Simulation summary

- bare Ru(0001), Ru atom (bonded to 5 O, and to 2 Ru of the surface) of intact adsorbed Ru(acac)3, coverage 0.63 per nm²: r2SCAN+rVV10 (remark: partly dissociated, with a bond stretched by over 18%) shortest Ru-O bond distance 1.98 Å, maximum Ru–O bond length 2.12 Å, shortest bond length Ru-Ru (to the surface) 2.62 Å, longest bond length Ru-Ru (to the surface) 2.63 Å, height along the surface normal, measured from the adsorbate-free slab's topmost heavy atom 2.2 Å